Ti3Mn2Rh (P4/mmm); r2SCAN + SOC; orbital moment of Mn for c-axis magnetisation 0.015 Bohr magnetons; Mn orbital moment for magnetization along the a axis 0.015 Bohr magnetons
HfVSi2O7 (C2); r2SCAN + SOC; orbital magnetic moment of vanadium with spins along [0.13 0 1] -0.030 Bohr magnetons
ZrV2Mn3 (P4/mmm); r2SCAN + SOC; orbital moment of Zr for c-axis magnetisation -0.029 Bohr magnetons; Zr orbital moment for magnetization along the a axis -0.019 Bohr magnetons
Y2Fe3Ir (P63/mmc); r2SCAN + SOC; orbital moment of Y for c-axis magnetisation -0.029 Bohr magnetons; orbital moment of Fe for c-axis magnetisation 0.051 Bohr magnetons; orbital moment of Ir for c-axis magnetisation 0.086 Bohr magnetons; Y orbital moment for magnetization along the a axis -0.009 Bohr magnetons; Fe orbital moment for magnetization along the a axis 0.084 Bohr magnetons; Ir orbital moment for magnetization along the a axis 0.047 Bohr magnetons
ScFe6P4 (P-6m2); r2SCAN + SOC; m_orb(Sc) for M ∥ [120] -0.002 Bohr magnetons; Sc orbital moment for magnetization along the a axis 0.001 Bohr magnetons
YMn2CP (Cmcm); r2SCAN + SOC; Mn orbital moment for magnetization along the a axis 0.006 Bohr magnetons; Mn orbital magnetic moment (spin quantization axis along b) 0.015 Bohr magnetons
Ba3Mn2HfO9 (P63/mmc); r2SCAN + SOC; orbital moment of Mn for c-axis magnetisation -0.015 Bohr magnetons; Mn orbital moment for magnetization along the a axis -0.017 Bohr magnetons
FeRh5Pt2 (I4/mmm); r2SCAN + SOC; orbital moment of Fe for c-axis magnetisation 0.051 Bohr magnetons; Fe orbital moment for magnetization along the a axis 0.048 Bohr magnetons; Pt orbital moment for magnetization along the a axis 0.007 Bohr magnetons
AgCrHfSe4 (Imma); r2SCAN + SOC; Cr orbital magnetic moment (spin quantization axis along b) -0.001 Bohr magnetons; Cr orbital moment for magnetization along the a axis -0.002 Bohr magnetons
Hf6FeGe2 (P-62m); r2SCAN + SOC; orbital moment of Fe for c-axis magnetisation 0.044 Bohr magnetons
Fe3Rh (P4/mmm); r2SCAN + SOC; orbital moment of Rh for c-axis magnetisation 0.061 Bohr magnetons; Rh orbital moment for magnetization along the a axis 0.061 Bohr magnetons
inverse trirutile Cr2WO6; r2SCAN + SOC; orbital moment of Cr for c-axis magnetisation -0.027 Bohr magnetons